Computed values

LiYCdBr6 in P-31c by r2SCAN+rVV10 shifted to the HSE06 gap -> n(0) 1.93, high-frequency dielectric constant 3.73, refractive index at a wavelength of 589 nm 1.98, optical anisotropy Δn in the long-wavelength limit 0.014, optical birefringence at 589 nm 0.016, constringence 26